Simulation summary

bare Cu(111) slab, WCl5 adsorbed, 0.88 nm² supercell
functional: transition-state theory on optB88-vdW//r²SCAN+rVV10
remark: not checked against measurements
Arrhenius activation energy of molecular desorption at 250 °C: 1.83 eV
lg(k_des/s⁻¹), molecular desorption, T = 150 °C: -4.2
lg(k_des/s⁻¹), molecular desorption, T = 250 °C: 0.0
lg(k_des/s⁻¹), molecular desorption, T = 350 °C: 2.8
lg(k_des/s⁻¹), molecular desorption, T = 450 °C: 4.8

bare (0001)-oriented slab of hexagonal La2O3, N atom (in C2H6N; bonded to 2 C, and to 2 La of the surface) of the adsorbed product of the step Hf(NMe2)4 → Hf(NMe2)3* + NMe2*, surface coverage 0.83 nm⁻²
functional: r²SCAN on r²SCAN+rVV10 geometries
remark: the product may have lower forms
ground-state partial charge on N from Bader analysis: -1.27 e

LuSn2 (space group Cmcm), r2SCAN-relaxed structure, c < a < b
functional: GGA-PBEsol
average Fermi velocity: 8.48 ×10⁵ m/s

gas-phase dissociative ionization e⁻ + AlCl3(thf) → AlCl3 + THF⁺ + 2 e⁻, thf: tetrahydrofuran
functional: B2GP-PLYP-D3(BJ)//ωB97X-D3(BJ)
remark: not checked against measurements
thermochemical threshold at 0 K: 10.97 eV

orthorhombic Bi2O9SrTa2 (space group Cmc2_1), Sn_Bi center
functional: HSE06 hybrid DFT
nearest-neighbour Sn–O distance, charge state +1: 1.98 Å
displacement of Sn from the lattice site in charge state +1: 0.45 Å
nearest-neighbour Sn–O distance, charge state -1: 2.18 Å
displacement of Sn from the lattice site in charge state -1: 0.08 Å

the reaction CoI2* → CoI* + I* on Al/Co-terminated CoAl(110)
functional: rev-vdW-DF2
breaking Co-I bond distance at the TS: 3.95 Å
magnitude of the imaginary frequency at the transition state in the rigid-slab approximation: 33 cm^-1
net Bader charge of the adsorbate at the transition state: -0.90 e
ZPVE correction to the forward barrier height: -0.01 eV

beta-Ga2O3, (Vac_O + H_i) complex, O site with 3 Ga ligands, mean bond length 1.91 Å, net spin moment 1 μB when the charge is +2 and 0 μB when it is +1, metastable geometry at charge +2
functional: DD-r²SCAN
remark: one charge is never the lowest (negative U); the pair isn't bound at some charges; from an extrapolated curve; such values missed their lab check
lattice relaxation energy in charge state +2, starting from the relaxed structure of charge state +1: 1.17 eV
Huang-Rhys parameter for charge state +2, from the relaxed geometry of charge state +1: 30

N_i in a supercell of m-HfO2(010) between TiN(001) electrode slabs, 2.1 Å from the outermost electrode layer at interface 1, areal density 9.4×10¹³ cm⁻²
functional: LAK
remark: one site in one model; the defect moves or rebonds away from this site; includes a wider rearrangement of the stack; only its sign was checked against measurements
electron Schottky barrier shift (positive if the effective work function rises): 0.55 eV

low quartz (O2Si), vanadium on the Si site, charge -1, spin 1, about C2 symmetry, nucleus: V with 4 O at 1.86 Å, part of the defect and with the most spin
functional: DD-PBE0 on HSE06 geometries
remark: not checked against measurements
quadrupole coupling constant e²qQ/h for ⁵¹V: -0.47 MHz

O2_ads → 2 O_ads on Ir(111) (preadsorbed acac, 3.1 nm⁻²), 1.61 nm² cell, acac: acetylacetonate
functional: harmonic transition-state theory on r²SCAN+rVV10//rev-vdW-DF2
remark: the same calculation in rev-vdW-DF2 missed its lab check on clean surfaces' barriers; the layer rearranges into a lower form than its reference; the layer has a lower arrangement that the search missed; the barrier may be far too high, as the path may not begin at the reactant's lowest pose; counts from the reactant's rearranged layer; the top may be too high, as its layer is in a higher form than the reactant's; the search may have missed a lower arrangement of the layer
log₁₀(k_−1/s⁻¹), reverse step, per site with θ = 1 for each reacting adsorbate, T = 300 °C: -11.1

layered hexagonal (held flat) AlN with B on 4.17% of the cation sites, clamped to the wurtzite phase's (0001) plane at 0% biaxial strain, one quasi-random Al46B2N48 cell
functional: r²SCAN+rVV10
CN_eff(Al): 3.5
average bond length l_av of Al: 1.818 Å
CN_eff(B): 3.0
average bond length l_av of B: 1.496 Å
CN_eff(N): 3.3
average bond length l_av of N: 1.785 Å

(10-10)-cut slab of B4 (wurtzite, P63mc) AlN with 6 cationic layers and vacuum on both sides, 2 by 1 cell, each surface having taken up 2 NH3 for every 31 Å²
functional: r²SCAN+rVV10
remark: not checked against measurements; sensitive to the arrangement of H; the k-mesh can miss a band edge
mean IE of the two faces: 5.28 eV
electron affinity E_vac − E_C (avg. of both sides): 1.12 eV
calculated E_gap (counting any surface states): 4.17 eV

gas-phase reaction Cr(CO)5(PH3) → Cr(CO)5 + PH3
functional: r²SCAN-D4//PBE0-D3(BJ)
remark: this method missed its lab check
bond dissociation energy at 298 K (as an enthalpy): 149.9 kJ mol⁻¹

an isolated pair of neutral K and Ag atoms, lowest electronic state found, spin-unrestricted
functional: scalar-relativistic r²SCAN
net number of unpaired electrons at 2.4 Å: 0.00

gas-phase dissociative ionization e⁻ + SnCl2(OiPr) → SnCl(OiPr) + Cl⁺ + 2 e⁻
functional: ωB97M-V//ωB97X-D3(BJ)
remark: not checked against measurements
thermochemical threshold at 0 K: 14.80 eV

InP, Ge_In center
functional: r²SCAN+rVV10 with HSE06 band edges
remark: this method missed its lab check
most positive stable charge state: 1 e
lower limit of the stable charge states: 0.00 e

Al3Nb (space group I4/mmm), random distribution of aluminum vacancies, D0_22 phase, defects on 16% of Al sites, or 12.0 per 100 total sites
functional: GGA-PBEsol
remark: the lattice partly rebuilt itself on relaxing; a cell changed shape, which a film might not allow; not fully relaxed
density: 4.44 g/cm^3
(V − V_perfect)/V_perfect at equal number of lattice sites (uncertainty ≥ 0.5 pp): -4.0 %

Hf(CH3)Cl3···Al(CH3)2Cl product complex formed by gas-phase ligand exchange between HfCl4 and Al(CH3)3, calculated as a singlet
functional: ωB97M-V//ωB97X-D3(BJ)
remark: not checked against measurements
ΔH(298 K) relative to separated reactants: -80.2 kJ mol⁻¹

Σ7 (321) symmetric tilt boundary about [-111] in CsCl-type NiAl with chlorine in place of aluminum, solute concentration per unit boundary area: 1.09 nm⁻²
functional: RPBE
remark: not checked against measurements
segregation energy relative to the equivalent site in bulk NiAl (negative if bound), most stable site: -1.42 eV

clean Si(100)-p(2×2) with buckled dimers, intact adsorbed HfCp(NMe2)3, surface coverage 0.85 nm⁻²
functional: r²SCAN on r²SCAN+rVV10 geometries
remark: partly dissociated, with a bond stretched by over 18%
vacuum level with the adsorbate relative to that of the adsorbate-free surface: -1.69 eV

Ti(cyclo[CCHCHCHCH])Cp adsorbed on Si-terminated C49-TiSi2(021) (axes a < c < b)
functional: rev-vdW-DF2
d(Ti_ads–Si_surf), shortest: 2.62 Å
nearest-neighbor distance from adsorbate Ti to surface Ti: 3.06 Å
d(C_ads–Si_surf), shortest: 1.96 Å
d(C_ads–Ti_surf), shortest: 2.38 Å
longest intra-adsorbate Ti-C bond length: 2.44 Å
largest C-C bond length inside the adsorbate: 1.46 Å

single Ca atom on freestanding 1H-MoS2 monolayer with one S vacancy in the top S layer
functional: HSE06+rVV10 on r²SCAN+rVV10 geometries
remark: not checked against measurements; an electronic state is unsure
penetration barrier from above, relative to the landing site: 7.56 eV
permeation barrier through the sheet from the lower side, relative to the adsorption site where the atom lands: 6.44 eV

reaction Ti(CH3CH(CH3)O)2(NH2)* → Ti(CH3CH(CH3)O)2* + NH2* on N/Ti-terminated TiN(100)
functional: harmonic transition-state theory on RPBE//rev-vdW-DF2
log₁₀ of the forward rate constant k_f (s⁻¹) at 200 °C: -0.6
log₁₀ of the forward rate constant k_f (s⁻¹) at 300 °C: 1.7
log₁₀ of the forward rate constant k_f (s⁻¹) at 400 °C: 3.4
log₁₀(k_−1/s⁻¹), reverse step, per site with θ = 1 for each reacting adsorbate, T = 300 °C: 9.1

ZrB2(0001)/w-Al0.75Sc0.25N(0001)/ZrB2(0001) junction in short circuit with Zr termination of both electrodes, 8-cation-layer monodomain film, minority cations ordered in zigzag chains, sharp interfaces, AlB2-structure ZrB2 electrodes strained to the film lattice
functional: TASK on r²SCAN+rVV10 geometries
remark: the same calculation in r2SCAN+rVV10 missed its lab check; carriers spilled into the film in r2SCAN+rVV10, so barriers and fields reflect a pinned band edge, not the interface; includes any change in the interface's bonding
switching-induced shift of the electron injection barrier (P away from minus toward the electrode): -2.20 eV

wurtzite ZnO doped with In (4.17% of cation sites), charge-compensated by cation vacancies (2.08% of cation sites), zero external stress, random alloy modelled by one Zn45In2O48 SQS
functional: DFT-LDA
remark: not checked against measurements; the gap is narrow, which makes responses unsure
κ_⊥ (static, perpendicular to c, fixed strain): 9.74
static k value along c at fixed strain: 11.61

Ru(0001) (clean surface), C atom (in C2H6N; bonded to 3 H and N; one of 2 alike) of reacted W(NtBu)2(NMe2)2 (split into C10H24N3W (on Ru) and C2H6N (on Ru)), surface coverage 0.63 nm⁻²
functional: r²SCAN on r²SCAN+rVV10 geometries
remark: other products may be lower
ground-state partial charge on C from Bader analysis: 0.38 e
Bader charge on C in the core-hole state, including the charge of the hole: -0.75 e
gain in QTAIM electron population of the adsorbate due to the core hole (exaggerates the charge transfer): 0.60
highest minus lowest initial-state C 1s core-level shift (CLS) among like atoms: 0.19 eV

Si-N bond-breaking reaction in wet etching of silicon nitride by aqueous HF plus H3O⁺ (cluster model Si(NHSiH3)2(NH2)-NHSiH3), 3 additional explicit water molecules, 1 M preassociated etchant, associative pathway
functional: LC-ωPBE-D3(BJ)/SMD//B3LYP-D4
remark: this method missed its lab check
G(reactant complex) − G(separated reactants) at 25 °C: -27.1 kJ mol⁻¹
ΔG‡(TS1) relative to separated reactants (Si–F formation + 3 H transfers, 25 °C): -4.9 kJ mol⁻¹
Gibbs free energy of the first intermediate (adduct) relative to the separated reactants at 25 °C: -52.6 kJ mol⁻¹
G_rel of intermediate 2 (adduct, 25 °C, reference: reactants at infinite separation): -75.6 kJ mol⁻¹
ΔG(TS3, Si–N cleavage) vs. separated reactants at 25 °C: -41.0 kJ mol⁻¹
Gibbs free energy of the product complex relative to the separated reactants at 25 °C: -103.1 kJ mol⁻¹

Ca/Ge co-substituted wurtzite GaN with cation-site fractions of 25% Ca and 25% Ge, zero external stress, random alloy modelled by one Ga24Ca12Ge12N48 SQS
functional: r²SCAN+rVV10
remark: not checked against measurements
k_t²: 4.6 %

the gas-phase dissociation GaBr2I → GaBrI + Br
functional: B2GP-PLYP-D3(BJ)//ωB97X-D3(BJ)
remark: not checked against measurements
bond dissociation energy D_0: 3.45 eV

formation of WO* and (CH3)3CN* from WO((CH3)3CN)* on the (110)-oriented W surface
functional: r²SCAN+rVV10//rev-vdW-DF2
remark: this method puts whole depositions too far uphill
reaction energy at infinite separation of the adsorbed species: -0.03 eV

amorphous Si3N4 with 4.3 NH2 and 4.3 NH per nm², reaction [C2H3O2]* + MoO2Cl2 → Cl* + [C2H3O2]MoO2Cl at a full inhibitor layer of acetic acid (bound by AcOH + NH2* → C2H3O2* + NH3; 4.3 per nm²), less one molecule per cell,, 1.16 nm² cell
functional: HSE06-D3(BJ)//r²SCAN+rVV10
remark: not checked against measurements; from a constrained structure, not a true saddle; its edge-sharing tetrahedra may be unusually reactive; one patch of a glass that a learned potential made; the slab has a lower form
transition-state energy relative to the separated reactants: 0.48 eV
reaction barrier from the adsorbed state: 1.89 eV

CSnTi2 MAX phase, r2SCAN-optimized geometry
functional: GGA-PBEsol
a-axis ρ₀λ figure of merit in the constant-mean-free-path approximation: 10.7 ×10⁻¹⁶ Ω m²
ρλ along the c axis at constant λ: 26.6 ×10⁻¹⁶ Ω m²
ρ_0λ from the directionally averaged conductivity in the constant-mean-free-path approximation: 13.3 ×10⁻¹⁶ Ω m²